When a La-on-Y substitution in YScCo4B4 (space group P4/mmm) (1 in 4) is calculated with DFT (PBE), the DOS near EF (about ±0.4 eV) is 0.452 states/eV per atom.
We ran DFT (r2SCAN) on neutral interstitial Sb in BaPtSb (space group P-6m2) (24-atom cell) and found that its DOS near EF (about ±0.4 eV) is 0.384 states/eV per atom.
We ran PET-OMat-S (machine-learned potential) on MoGeSi (space group P21/m) and found that its frequency of the lowest Γ-point optical mode (negative values denote imaginary frequencies) is 110.5 1/cm.
When Ru2Pt (010) (space group Immm) (3.8 Å film) is calculated with DFT (PBE), the mean NN distance is 2.573 Å, the geometric slab thickness excluding atomic radii is 2.113 Å and the shortest interatomic distance is 2.545 Å.
We ran HSE06@PBE on a 2D form of Sb2Se3 (diantimony triselenide) (space group Pnma) (2 layers) and found that its calculated energy gap is 1.20 eV. Experimentally, bulk Sb2Se3 (Pnma) has a band gap of 1.18 eV (298 K).
We ran MACE-MPA-0 (machine-learned potential) on Ta3Hf2C5 (space group Cm) and found that its bulk elastic modulus is 238 GPa.
We ran DFT (r2SCAN) on ordered Zr0.5Ti0.5Si (010) (space group Pmn21) (20.3 Å film) and found that its surface formation energy is 2.55 J m-2.
When layered LiRhO2 (space group R-3m) is calculated with DFT (PBE), the orientationally averaged electronic relative permittivity εr,∞ is 7.398 and the polarization-averaged long-wavelength refractive index is 2.720.
We ran DFT (PBEsol) on a Cl-on-B substitution (site 1 of 3) in hP12-tungsten diboride (1 in 32) and found that its unit cell dimension a is 3.029 Å, its lattice parameter c is 14.01 Å, its average bond length at the dopant site (3 nearest neighbors) is 2.277 Å and its lattice volume change on a per-atom basis is 2.175 %.
We ran DFT-LDA on Fe2CoNi (110) (space group Pmmm) (7.9 Å film) and found that its DOS near EF (about ±0.2 eV) is 1.640 states/eV per atom, its spin polarization near EF is 1.75 % and its highest spin magnetic moment among all atomic sites is 2.217 Bohr magnetons.
When InAlO3 (11-20) (space group R3m) (6.5 Å film) is calculated with WC (remark: doubtful: it includes the strain energy of another functional's geometry), the surface formation energy is 1.48 J m-2.
When a neutral Zr-on-Hf antisite in HfZrSe2Te2 (space group P-3m1) (24-atom cell, from the pure elements) is calculated with r2SCAN+D3(BJ), the energy of formation is -0.20 eV.
When a neutral Pt-on-Ag antisite in CuPt-type PtAg (32-atom cell, Pt-rich) is calculated with DFT (PBEsol) (remark: doubtful), the energy of formation is 0.20 eV.
When HfSi3O8 (space group Immm) is calculated with DFT (r2SCAN) (remark: doubtful: the cell and its end members may not have kept one structure), the SiO2–HfO2 mixing energy (P42/mnm endmembers as reference) is 171.2 meV per atom.
When a slab model of the (111) surface of Sc3In (about 8 Å thick, with Al for the outermost In) is calculated with DFT (PBE), the calculated energy gap is 0.00 eV.
When ordered W0.5Mo0.5SSe (space group Pm) is calculated with rev-vdW-DF2, the E_f is -0.81 eV atom⁻¹.
When the (11-20) surface of PbSnSSe (space group R3m) (4.3 Å film) is calculated with DFT-LDA, the CBM depth below vacuum is 3.80 eV.
When SrCa2F6 (space group Immm) is calculated with PET-MAD-S 1.6+D3(BJ) (machine-learned potential), the modulus of rigidity (Hill average) is 36.38 GPa and the Hill Young's modulus EH is 95.22 GPa.
We ran PBE0@PBE on a neutral S-on-Se antisite in ordered AlSe0.5S0.5 (space group R3m) (28-atom cell) and found that its calculated max. energy gap near EF is 2.658 eV and its calculated gap between the highest occupied and lowest unoccupied levels is 2.658 eV.
We ran MACE-MPA-0 (machine-learned potential) on the (110) surface plane of GaSb (gallium(III) antimonide) (4.3 Å film) and found that its surface formation energy is 0.37 J m-2.
We ran DFT (PBEsol) on CsCl-type LiPb (110) (14.9 Å film) and found that its mean NN distance is 3.029 Å, its geometric slab thickness excluding atomic radii is 12.67 Å and its shortest interatomic distance is 2.997 Å.
We ran HSE06@PBE on the (11-20) surface of In2GaAlN4 (space group P3m1) (5.1 Å film) and found that its calculated Eg (direct) is 1.570 eV.
We ran PET-OMat-S (machine-learned potential) on LaIr3 (space group R-3m) and found that its E_f is -0.54 eV atom⁻¹.
When a P-on-Ge substitution in half-Heusler LiAlGe (1 in 16) is calculated with DFT (r2SCAN), the DOS near EF (about ±0.4 eV) is 0.091 states/eV per atom.